Relaxed structures from a DFT study of cleavage through a sheet of interstitial B in the (111) plane of Al (Fm-3m); 3.63 B per nm² or 1 per 4 primitive cells of the plane, neutral cell, cut between atomic planes 2.30 Å apart

They can include metastable forms, forms that only their symmetry keeps from distorting, and reference structures, such as a clean host or a free molecule. Many lattices were held, and may come from another functional. Learned potentials proposed many of the starting structures, and made any amorphous part.

A slab (28 Al and 1 B atoms), relaxed in r2SCAN with the first 4 atoms held:
29
Lattice="5.6401 0 0 2.82 4.8844 0 0 0 26.3" pbc="T T F"
Al 1.407 0.814 13.158
Al 4.227 0.814 13.158
Al 2.817 3.256 13.158
Al 5.637 3.256 13.158
Al 1.407 0.819 6.191
Al 4.227 0.82 6.184
Al 2.818 3.263 6.191
Al 5.636 3.263 6.191
Al 2.817 1.632 8.518
Al 5.636 1.632 8.518
Al 4.227 4.074 8.516
Al 7.047 4.075 8.518
Al 2.816 0.002 10.83
Al 5.638 0.002 10.83
Al 4.227 2.445 10.83
Al 7.047 2.444 10.833
Al 2.809 1.631 15.468
Al 5.645 1.631 15.468
Al 4.227 4.069 15.462
Al 7.047 4.06 15.469
Al 4.227 2.446 17.761
Al 2.823 4.879 17.761
Al 5.631 4.879 17.761
Al 7.047 2.44 17.891
Al 4.227 0.811 20.013
Al 1.407 0.7 20.158
Al 2.915 3.31 20.156
Al 5.538 3.31 20.156
B 7.047 2.441 21.239

A slab (28 Al and 1 B atoms), relaxed in r2SCAN with the first 4 atoms held:
29
Lattice="5.6401 0 0 2.82 4.8844 0 0 0 26.3" pbc="T T F"
Al 1.41 0.814 13.158
Al 4.23 0.814 13.158
Al 2.82 3.256 13.158
Al 5.64 3.256 13.158
Al 1.418 0.806 6.183
Al 4.238 0.809 6.179
Al 2.83 3.252 6.183
Al 5.645 3.253 6.185
Al 2.828 1.623 8.516
Al 5.646 1.623 8.513
Al 4.237 4.066 8.509
Al 7.057 4.066 8.513
Al 1.414 2.44 10.837
Al 4.235 2.44 10.826
Al 2.826 4.881 10.832
Al 5.644 4.881 10.825
Al 2.818 1.63 15.5
Al 5.637 1.648 15.453
Al 4.239 4.065 15.484
Al 7.031 4.064 15.453
Al 2.827 4.88 17.662
Al 7.049 2.445 17.796
Al 4.267 2.411 17.878
Al 5.68 4.871 17.879
Al 1.108 0.744 20.001
Al 2.759 3.541 19.995
Al 5.674 3.249 20.365
Al 3.695 1.116 20.472
B 1.805 2.22 21.163

A slab (28 Al and 1 B atoms), relaxed in r2SCAN with the first 4 atoms held:
29
Lattice="5.6401 0 0 2.82 4.8844 0 0 0 26.3" pbc="T T F"
Al 1.407 0.814 13.158
Al 4.227 0.814 13.158
Al 2.817 3.256 13.158
Al 5.637 3.256 13.158
Al 1.407 0.815 6.21
Al 4.227 0.815 6.197
Al 2.817 3.257 6.21
Al 5.637 3.257 6.21
Al 2.818 1.628 8.527
Al 5.635 1.628 8.527
Al 4.227 4.071 8.538
Al 7.047 4.072 8.527
Al 2.819 0.001 10.843
Al 5.635 0.001 10.843
Al 4.227 2.44 10.843
Al 7.047 2.442 10.826
Al 4.227 4.07 15.433
Al 2.808 1.633 15.474
Al 5.645 1.633 15.474
Al 7.047 4.06 15.474
Al 2.876 0.034 17.78
Al 5.577 0.034 17.78
Al 4.227 2.375 17.781
Al 7.047 2.441 17.798
B 4.227 4.073 19.065
Al 4.227 0.81 20.428
Al 1.407 0.879 20.377
Al 2.755 3.216 20.361
Al 5.698 3.216 20.361

A slab (28 Al and 1 B atoms), relaxed in r2SCAN with the first 4 atoms held:
29
Lattice="5.6401 0 0 2.82 4.8844 0 0 0 26.3" pbc="T T F"
Al 1.407 0.814 13.158
Al 4.227 0.814 13.158
Al 2.817 3.256 13.158
Al 5.637 3.256 13.158
Al 1.408 0.812 6.2
Al 4.228 0.818 6.199
Al 2.822 3.257 6.203
Al 5.634 3.258 6.204
Al 2.818 1.631 8.526
Al 5.635 1.632 8.526
Al 4.227 4.073 8.525
Al 7.045 4.076 8.53
Al 2.815 0.004 10.837
Al 5.639 0.004 10.836
Al 4.228 2.445 10.825
Al 7.048 2.443 10.837
Al 7.049 4.045 15.423
Al 2.805 1.645 15.485
Al 5.656 1.65 15.49
Al 4.226 4.063 15.46
Al 2.851 0.007 17.667
Al 5.589 0.007 17.668
Al 4.22 2.451 17.825
Al 7.042 2.435 18.134
B 1.402 0.476 19.215
Al 5.641 4.028 20.239
Al 2.775 4.061 20.255
Al 4.184 1.651 20.572
Al 1.377 1.762 20.942

A periodic cell of the crystal with a sheet of the guest (28 Al and 1 B atoms), relaxed in r2SCAN with its height free:
29
Lattice="5.6401 0 0 2.82 4.8844 0 -2.82 -1.6281 16.579" pbc="T T T"
Al 1.597 1.025 0.87
Al 5.916 3.313 0.87
Al 4.419 0.923 1.07
Al 3.084 3.409 1.279
B 4.845 4.426 2.336
Al 2.438 1.39 3.499
Al 6.652 3.859 3.499
Al 5.237 1.396 3.737
Al 3.704 3.767 3.954
Al 1.29 2.373 5.923
Al 2.699 -0.07 5.98
Al -0.161 -0.056 6.121
Al 4.101 2.331 6.121
Al 1.347 0.788 8.309
Al 5.586 3.215 8.309
Al 4.144 0.765 8.4
Al 2.747 3.214 8.376
Al 1.44 -0.797 10.618
Al 0.031 1.646 10.64
Al -1.393 -0.804 10.677
Al 2.837 1.638 10.677
Al 0.102 0.048 12.927
Al 4.323 2.507 12.927
Al 2.906 0.05 12.986
Al 1.497 2.493 12.985
Al 4.402 0.914 15.172
Al 2.997 3.359 15.243
Al 1.536 0.909 15.308
Al 5.785 3.319 15.308

A periodic cell of the crystal with a sheet of the guest (Al28B), relaxed in r2SCAN with its height free:
{"group": "C2", "cell": {"a": 9.769, "b": 5.64, "c": 16.644, "beta": 101.28}, "sites": [["Al", "2b", 0, 0.1671, 0.5], ["Al", "2b", 0, 0.6673, 0.5], ["Al", "4c", 0.0363, 0.9168, 0.3592], ["Al", "4c", 0.0364, 0.4171, 0.3593], ["Al", "4c", 0.0718, 0.6667, 0.2179], ["Al", "4c", 0.0734, 0.1672, 0.2199], ["Al", "4c", 0.1127, 0.4271, 0.0776], ["Al", "4c", 0.1132, 0.9055, 0.0783], ["Al", "4c", 0.1408, 0.6665, 0.9227], ["Al", "4c", 0.1478, 0.1667, 0.922], ["Al", "4c", 0.1768, 0.4182, 0.7819], ["Al", "4c", 0.177, 0.9156, 0.7821], ["Al", "4c", 0.2135, 0.6671, 0.6407], ["Al", "4c", 0.2136, 0.167, 0.6408], ["Al", "4c", 0.25, 0.9172, 0.4999], ["B", "2a", 0, 0.1649, 0]]}
